Computed values

Task: estimate the r2SCAN-D4//PBE0-D3(BJ) result for the gas-phase reaction Zr(NiPr2)4 → Zr(NHiPr)(NiPr2)3 + propene (remark: not checked against measurements).
Answer: one-step activation enthalpy at 298 K 257.3 kJ/mol

Q: What does PBE0-D3(BJ) give for the gas-phase reaction LaH3 + H2O → LaH2(OH) + H2 (remark: not checked against measurements; the reactants first form a complex; the barrier from the reactants' complex may be much higher)?
A: The single-step enthalpy of the transition state relative to separated reactants at 298 K is -99.1 kJ/mol and the ΔS‡ (298 K, 1 bar), one step, relative to separated reactants is -128 J/(mol K).